DFT results

A neutral Ge vacancy (next to 2 S and 4 Se) in Sn2Ge3S2Se3 in Cm (30-atom cell) was studied in DFT (PBEsol), where its computed energy of the lowest unoccupied state relative to the highest occupied state equals 0.000 eV.
Within DFT (PBEsol), the (1 1 0) facet of orthorhombic La3Pd in #63 (3.7 Å film) is found to have a N(E) within ~0.4 eV of EF of 2.266 states/eV per atom.
A (11-20) thin film of YTlGeBr6 (about 14 Å thick (on the ordered crystal's own axes), with Cl for the outermost Br) was studied in DFT (PBEsol), where its average distance from each atom to its closest neighbor equals 2.684 Å, its thickness between the outermost atoms equals 13.28 Å and its nearest-neighbour distance from a substitution site to the rest of the slab equals 2.317 Å.
Within DFT (PBEsol), the (1 0 0) facet of tetragonal LaPdSi in #109 (8.5 Å film) is found to have a surface energy γ of 1.4 J m⁻².
A neutral missing Pt atom (site 3 of 4) in tetragonal Zr2NbPt9 in #123 (24-atom cell) was studied in r2SCAN+rVV10 (remark: doubtful: the average over energy may be far from the value at the Fermi level itself, and can even change the other way), where its N(E) within ~0.4 eV of EF equals 0.538 states/eV per atom.
Neutral Hf on the Cu site (13-fold site) in tetragonal HfTi3Cu2 in #99 (24-atom cell) was studied in HISS, where its N(E) within ~0.4 eV of EF equals 0.577 states/eV per atom.
The (0 1 0) facet of orthorhombic LaPTe in #62 (6.0 Å film) was studied in r2SCAN+D4, where its work function φ equals 4.1 eV.
The (1 0 0) facet of tetragonal Y2ZrP3 in #139 (5.8 Å film) was studied in DFT (PBEsol), where its N(E) within ~0.2 eV of EF equals 0.483 states/eV per atom.